* TiTa2O6 in P42/mnm: r2SCAN net magnetization 0.0 μB/atom
* In3Te in R-3m: r²SCAN+rVV10 net magnetization 0.0 μB/atom
* tetragonal CdGeN2 in I-42d: HSE06 net magnetization 0.0 μB/atom
* triclinic CaFeO12Sb4 in P-1: r²SCAN+U net magnetization 0.0 μB/atom
* orthorhombic F6LuNd in Pmc21: r2SCAN (remark: 4f moments left out) net magnetization 0.0 μB/atom
* trigonal Ca2P2Y in P-3m1: r2SCAN net magnetization 0.0 μB/atom
* cubic Ba4Ir3LiN6 in Im-3m: r2SCAN net magnetization 0.0 μB/atom
* orthorhombic HgO4S in Pmn21: r²SCAN+rVV10 net magnetization 0.0 μB/atom